Computed values

r2SCAN+rVV10 run on a-Te-Ge-Sn (36 at.% Ge and 5 at.% Sn, balance Te) (remark: a learned potential made the glass) finished: harmonic heat capacity (500 K) = 0.230 J/(g K), harmonic heat capacity (600 K) = 0.231 J/(g K)
r2SCAN+rVV10 run on amorphous B45N40H10C5 at 2.497 g/cm³ (remark: a learned potential made the glass) finished: harmonic heat capacity (100 K) = 0.145 J/(g K), harmonic heat capacity (150 K) = 0.316 J/(g K), harmonic heat capacity (200 K) = 0.507 J/(g K), harmonic heat capacity (250 K) = 0.698 J/(g K), harmonic heat capacity (300 K) = 0.878 J/(g K), harmonic heat capacity (400 K) = 1.18 J/(g K)